Simulation summary

fergusonite-type neodymium tantalate by DFT (r2SCAN) (remark: 4f moments left out) → net moment 0.00 μB/atom
Hf2ZrS in R3m by DFT (r2SCAN) → density 9.73 g/cm³, energy above competing phases 143 meV/atom, cohesive energy 6.13 eV/atom, states at Fermi level 0.63 per eV per atom